Compound & Case & Theory & Remark & Migration barrier of the Si self-interstitial [eV] \\
\hline
Si self-diffusion in bulk diamond-cubic Si & charge 0 & DFT-HSE06 & not checked against measurements & 0.32 \\